DFT results

When a C atom (bonded to 3 H and N; one of 6 alike) of intact adsorbed ZrCp(NMe2)3 on clean (110)-oriented GaAs surface (coverage 0.74 per nm²) is calculated with r2SCAN ΔSCF on r2SCAN+rVV10 geometries (remark: not checked against measurements), the C 1s CLS w.r.t. C coordinated to 3 H and 1 N in the free CpZr(NMe2)3 molecule is -0.19 eV, the initial-state part of the C 1s shift (relative to C bonded to 3 H and N in gaseous ZrCp(NMe2)3) is 1.04 eV and the ΔE_FS(C 1s) relative to C bonded to 3 H and N in gaseous CpZr(NMe2)3 is -1.23 eV.

We ran PBEsol ΔSCF on r2SCAN+rVV10 geometries on a C atom (bonded to 3 H and Al; C-Al 1.99 Å) of intact adsorbed AlMe3 on am-HfO2 with a surface F concentration of 6.7 at./nm² (coverage 0.84 per nm²) (remark: not checked against measurements; one small patch, and a learned potential made the glass; the surface is metastable, as it has a lower form) and found that its ΔBE(C 1s) vs. C bonded to 3 H and Al in AlMe3(g) is -0.76 eV.

We ran PBEsol ΔSCF on r2SCAN+rVV10 geometries on a C atom (in C4H12HfN2; bonded to 3 H and N; one of 4 alike) of the adsorbed product of the step N-H* + N-Hf(NMe2)3* → (N)2Hf(NMe2)2* + HNMe2 (earlier: Hf(NMe2)4 binds at N-H and loses NMe2 as HNMe2) on β-Si3N4(0001) with 6.0 NH2 and 6.0 NH per nm² (coverage 0.67 per nm²) (remark: not checked against measurements; the product may have lower forms) and found that its carbon 1s core-electron binding-energy shift relative to C bonded to 3 H and N in gaseous Hf(NMe2)4, averaged over 8 such atoms is -1.16 eV.

When a C atom (bonded to 3 H and C; one of 12 alike) of intact adsorbed Hf(OtBu)4 on OH-terminated amorphous Al2O3 (7.2 OH nm⁻²) (coverage 0.45 per nm²) is calculated with PBEsol ΔSCF on r2SCAN+rVV10 geometries (remark: not checked against measurements; one small patch, and a learned potential made the glass; the surface is metastable, as it has a lower form; partly dissociated, with a bond stretched by over 18%; a bond of the surface opens), the core-level C 1s binding-energy shift (relative to C bonded to 3 H and C in gaseous Hf(OtBu)4) is -0.56 eV.

We ran r2SCAN ΔSCF on r2SCAN+rVV10 geometries on a C atom (in C4H12N2Zr; bonded to 3 H and N; one of 4 alike) of the adsorbed product of the step O-H* + O-Zr(NMe2)3* → (O)2Zr(NMe2)2* + HNMe2 (earlier: Zr(NMe2)4 binds at O-H and loses NMe2 as HNMe2) on (-111)-oriented monoclinic ZrO2 after surface hydroxylation (4.5 × 10¹⁴ OH/cm² in bridging sites) (coverage 0.75 per nm²) (remark: not checked against measurements; the product may have lower forms) and found that its C 1s core-level binding-energy shift relative to C bonded to 3 H and N in gaseous Zr(NMe2)4, averaged over 8 such atoms is -0.80 eV, its initial-state part of the C 1s shift (relative to C bonded to 3 H and N in gaseous Zr(NMe2)4, a mean over 8 such atoms) is 0.11 eV and its relaxation (final-state) contribution to the C 1s core-level shift relative to C bonded to 3 H and N in gaseous Zr[N(CH3)2]4, mean over 8 such atoms is -0.91 eV.

When the S(C)–V(C) pair in cubic diamond (carbon) (charge 0, atom: C with 3 C at 1.51 to 1.57 Å and 1 S at 1.95 Å, 1.9 Å from the defect) is calculated with PBEsol ΔSCF on r2SCAN geometries (remark: such values missed their lab check; one k-point can split like atoms by about 0.3 eV), the C 1s core-level shift relative to the perfect crystal is -0.79 eV.

We ran r2SCAN ΔSCF on r2SCAN+rVV10 geometries on a C atom (in a molecule with no bond to the surface; bonded to H, 2 C and Hf; one of 10 alike) of intact adsorbed HfCp2Me2 on (101) face of alpha-cristobalite SiO2 carrying 4.9 hydroxyls per square nanometre as single silanols (coverage 0.61 per nm²) (remark: not checked against measurements) and found that its core-level C 1s binding-energy shift (relative to C bonded to H, 2 C and Hf in gaseous HfCp2Me2) is -0.37 eV, its initial-state part of the C 1s shift (relative to C bonded to H, 2 C and Hf in gaseous HfCp2Me2) is 0.27 eV and its final-state (screening) part of the C 1s shift (relative to C bonded to H, 2 C and Hf in gaseous HfCp2Me2) is -0.64 eV.

When a C atom (in CH3; bonded to 3 H, and to Ge of the surface) of the adsorbed product of the step AlMe3 → AlMe2* + Me* on p(2×2) asymmetric-dimer reconstruction of clean Ge(100) (coverage 0.78 per nm²) is calculated with PBEsol ΔSCF on r2SCAN+rVV10 geometries (remark: not checked against measurements; the product may have lower forms), the ΔBE(C 1s) vs. C bonded to 3 H and Al in AlMe3(g) is -0.95 eV.

When a C atom (bonded to 1 H at 1.09 Å and 3 Si at 1.85 to 1.88 Å; bonded to the added H; 2.2 Å into the 4H-SiC from the interface) at a Si vacancy with added 2 H (charge -1; spin moment 1 μB; 2.1 Å into the 4H-SiC from the interface) in a stack of SiO2 on 4H-SiC(11-20) is calculated with r2SCAN ΔSCF on HSE06 geometries (remark: atoms' shifts narrowly missed their lab check; one small model of the interface; the mean of any spin-split line), the C 1s binding energy shift with respect to the average in the interior of defect-free 4H-SiC is -0.47 eV.

We ran RPBE ΔSCF on r2SCAN+rVV10 geometries on a C atom (bonded to H and 2 C, and to Pt of the surface; one of 3 alike) of intact adsorbed pyridine on clean (111) surface of platinum (coverage 0.94 per nm²) (remark: not checked against measurements) and found that its core-level C 1s binding-energy shift (relative to C bonded to H and 2 C in gaseous pyridine, a mean over 3 such atoms, after adding the adsorbate-free surface's work function) is -0.84 eV.

We ran PBEsol ΔSCF on r2SCAN+rVV10 geometries on a C atom (in CH3O; bonded to 3 H and O) of reacted MeOH (split into CH3O (on Ta) and H (on Ta)) on bare θ-TaN(0001), ending in Ta (coverage 1.12 per nm²) (remark: not checked against measurements; the surface is metastable, as it has a lower form; other products may be lower) and found that its core-level C 1s binding-energy shift (relative to C bonded to 3 H and O in gaseous MeOH, after adding the adsorbate-free surface's work function) is -0.95 eV.

We ran r2SCAN ΔSCF on r2SCAN+rVV10 geometries on a C atom (in C5H2F6O2; bonded to H and 2 C) of reacted hexafluoroacetylacetone (enol) (inserted into a surface Ge-Si bond) on Si0.5Ge0.5(100) with Si–OH and Ge–H on every dimer, alternating sides along the dimer row (coverage 0.82 per nm²) (remark: not checked against measurements; one random arrangement of the alloy; other products may be lower) and found that its chemical shift ΔE_b of the C 1s binding energy relative to the C site bonded to H and 2 C in gas-phase hfacH is -2.80 eV, its initial-state part of the C 1s shift (relative to C bonded to H and 2 C in gaseous Hhfac) is -1.08 eV and its final-state (screening) part of the C 1s shift (relative to C bonded to H and 2 C in gaseous Hhfac) is -1.72 eV.